Computed values

| Formula | Method | Band-gap shift per unit pressure [meV/GPa] | Calculated dE_g/d ln V [eV] | Calculated rate of change of the minimum vertical gap with the natural logarithm of volume [eV] | Bulk modulus of elasticity [GPa] |
|---|---|---|---|---|---|
| β1-ThK<sub>2</sub>F<sub>6</sub> | r2SCAN | 51.2 | -2.50 | -2.21 | 48.8 |